{"compound": "Fe₂Mn₃LiO₈", "space_group": "R3m", "system": "at a pressure of 6 GPa", "method": "PBEsol", "net magnetic moment [μB/atom]": 0.86}
{"compound": "TaTiO₄", "space_group": "P4̄2₁m", "system": "-2.25% isotropic strain within the (001) plane", "method": "LDA", "net magnetic moment [μB/atom]": 0.16}
{"compound": "Ti₂Co₂SiGe", "space_group": "P6̄m2", "method": "PBE", "net magnetic moment [μB/atom]": 0.44}
{"compound": "NiCoFe₂", "space_group": "Cmmm", "method": "PBE", "net magnetic moment [μB/atom]": 1.84}
{"compound": "AlGaGd₂O₆", "space_group": "Cm", "method": "PBEsol", "net magnetic moment [μB/atom]": 1.40}
{"compound": "nickel", "method": "PW91", "net magnetic moment [μB/atom]": 0.63, "expt.": "saturation moment per atom 0.6 μB (bulk value)"}
{"compound": "CoYSrO₄", "space_group": "Cmmm", "system": "67% unlike-species pairs, Amm2 ordering", "method": "r2SCAN", "net magnetic moment [μB/atom]": 0.28}
{"compound": "FeLi₂O₃", "space_group": "Cmc2₁", "system": "(100) in-plane biaxial strain of +2%, no out-of-plane cell relaxation", "method": "r2SCAN", "net magnetic moment [μB/atom]": 0.00}
{"compound": "MnPbCl₂I₂", "system": "isolated sheet, ε_biax = +1.2% in plane", "method": "revPBE", "net magnetic moment [μB/atom]": 0.83}
{"compound": "manganese aluminum", "space_group": "Pm3̄m", "method": "optB86b-vdW", "net magnetic moment [μB/atom]": 0.93}
{"compound": "TiMoS2Te2", "space_group": "P-6m2", "system": "-0.75% biaxial strain in the (0001) plane", "method": "r²SCAN+rVV10", "net magnetic moment [μB/atom]": 0.04}
{"compound": "VScBa₃O₆", "space_group": "C2/c", "method": "PBE+U", "net magnetic moment [μB/atom]": 0.18}
{"compound": "rhombohedral BiFeO3", "space_group": "R3c", "system": "-0.75% biaxial strain in the (0001) plane", "method": "PBEsol", "net magnetic moment [μB/atom]": 0.00, "expt.": "BiFeO3 (perovskite): saturation moment per atom 0.01 μB (in a saturating field, 5 K, weak ferromagnetism of canted antiferromagnet, epitaxial film, SQUID magnetometry)"}
{"compound": "CoCu3", "space_group": "Pmmm", "method": "PBE", "net magnetic moment [μB/atom]": 0.40}
{"compound": "IrCo5", "space_group": "Amm2", "system": "at 6 GPa", "method": "vdW-DF", "net magnetic moment [μB/atom]": 1.33}
{"compound": "Sn₈Ni₄Ba₃", "space_group": "C2/m", "method": "PBE", "net magnetic moment [μB/atom]": 0.00}
{"compound": "Zn₄CuFe₃", "space_group": "Im3̄m", "method": "PBE", "remark": "not the ground state", "net magnetic moment [μB/atom]": 0.00}
{"compound": "VMg₄N₄", "space_group": "P4̄3m", "system": "-2.4% isotropic strain within the (110) plane", "method": "LAK", "net magnetic moment [μB/atom]": 0.11}
{"compound": "CdMnSe2", "space_group": "Cm", "system": "+2.25% uniaxial strain along [001]", "method": "PBE0", "net magnetic moment [μB/atom]": 0.00}
{"compound": "NiO₈I₂", "system": "isolated sheet", "method": "HSEsol", "net magnetic moment [μB/atom]": 0.18}
{"compound": "VPdNaF₆", "space_group": "P31c", "method": "r2SCAN", "net magnetic moment [μB/atom]": 0.00}
{"compound": "TaCrMoC3", "space_group": "P3m1", "system": "-2% biaxial strain in the (0001) plane", "method": "PBE", "net magnetic moment [μB/atom]": 0.25}
{"compound": "Co2MoSi3", "space_group": "Pmc21", "method": "PBE", "net magnetic moment [μB/atom]": 0.12}
{"compound": "Ru₂CaSrO₆", "space_group": "I4̄2m", "method": "PBEsol", "net magnetic moment [μB/atom]": 0.36}